Computed values

| Crystal | System | Functional | Remark | Intrinsic coercive field from the path's steepest slope (forward) [MV/cm] | Intrinsic coercive field from the path's steepest slope (backward) [MV/cm] |
|---|---|---|---|---|---|
| polar orthorhombic (Pca21) ZrO2 with In on 6.25% of the cation sites and compensating vacancies on 1.56% of the O sites | (111) film at +2% biaxial strain, one quasi-random Zr30In2O63 cell, uniform polarization reversal with oxygen crossing the cation planes, through Pbcm | DFT-PBEsol | the same calculation in r2SCAN+rVV10 missed its lab check; real films switch at far lower fields | 15.6 | 16.6 |
| wurtzite AlN with Mg on 16.7% of the cation sites and Ge on 16.7% of the cation sites | stress-free, one quasi-random Al32Mg8Ge8N48 cell, uniform polarization reversal through the layered hexagonal structure | r2SCAN+rVV10 | this method missed its lab check; real films switch at far lower fields | 33.0 | 32.2 |